Computed values

gas-phase dissociative ionization e⁻ + RhCp(C2Me2)(CO) → RhCp(CO) + MeC≡CMe⁺ + 2 e⁻, C2Me2: 2-butyne by B2GP-PLYP-D3(BJ)//ωB97X-D3(BJ) (remark: not checked against measurements; a ground state's spin is unsure) => minimum energy thermochemically required for the reaction at 0 K 11.43 eV
free-standing (001) slab of tetragonal (P42/nmc) ZrO2 with 6 cation layers, indexed with a = 3.6 Å, b = 3.6 Å, c = 5.2 Å, 1 × (3 O → 2 N) per face per 26 Å² cell by r²SCAN+rVV10 (remark: not checked against measurements; it may have no barrier to the lower form; only metastable) => surface stress component parallel to the 5.08 Å lattice vector (positive = tensile) -7.55 N/m, surface stress component perpendicular to the 5.08 Å axis (positive in tension) -7.31 N/m, magnitude of the shear component of the surface stress along the 5.08 Å axis 4.13 N/m
the gas-phase ligand exchange MoOF4 + SiH2Cl2 → MoOClF3 + SiH2ClF by ωB97M-V//ωB97X-D3(BJ) => Eckart transmission coefficient for the highest-energy transition state at 100 °C 1, Eckart transmission coefficient for the highest-energy transition state at 200 °C 1, Eckart transmission coefficient for the highest-energy transition state at 300 °C 1, Eckart transmission coefficient for the highest-energy transition state at 400 °C 1
alpha-Si3N4, palladium-for-silicon substitution (Pd_Si), substitutional on Wyckoff letter c (multiplicity 6), nitrogen coordination number 4, mean neighbour distance 1.74 Å by r²SCAN with HSE06 band edges => lowest value of q among the stable charge states -4 e